DFT results

- Ir(111): RPBE with the computational hydrogen electrode η$_{ORR}$ 0.837 V
- L10 PtV: r2SCAN+rVV10 total magnetic moment per atom 0.0 μ_B/atom